Calculated properties

low-density a-InGaZnO4 model with ρ = 4.75 g·cm⁻³, Ga atom (neighbours O at 1.92, 1.94, 1.99 and 1.99 Å; H at 1.66 Å; nearest metal Zn at 2.71 Å; 1.66 Å from the defect) at an O vacancy holding one H (charge -1; as H on metal; the missing O was bonded to 1 In, 1 Ga and 2 Zn; nearest metals Zn at 1.7 Å, Ga at 2.0 Å, Zn at 2.3 Å, In at 2.5 Å and Zn at 3.2 Å) / LAK on r²SCAN geometries (remark: such values missed their lab check; a learned potential made the glass; it may ionize in a larger cell; metals trap two of the electrons, and in HSE06 such forms are almost never as stable as charge +1) / ⁷¹Ga quadrupolar coupling constant C_Q: 13.8 MHz / asymmetry parameter η of the electric field gradient tensor: 0.34